Computed values

Task: estimate the HSE06 result for an O monovacancy paired with Hf at the La position in A-La2O3 (charge -3, spin 1, on the O site with 4 La at a mean 2.39 Å, about Cs symmetry, nucleus: La with 7 O at 2.36 to 2.79 Å, 3.69 Å from the atom with the most spin) (remark: hardly checked against measurements for such a metal; the ground state is unsure; the orbital term is left out, and may be large; the isotropic part lacks core polarization).
Answer: ¹³⁹La A-tensor principal component (smallest in magnitude) 71.7 MHz, lanthanum-139 principal hyperfine constant A2 (second largest in magnitude) 71.8 MHz and principal ¹³⁹La hyperfine coupling of largest magnitude 100 MHz